Simulation summary

beta-K2Hg3Ge2S8 | Pollmann-Büttner model on r2SCAN+rVV10, with the ions' screening | binding energy of the direct exciton including lattice screening: 0.1332 eV | direct exciton radius including ionic screening: 7.1 Å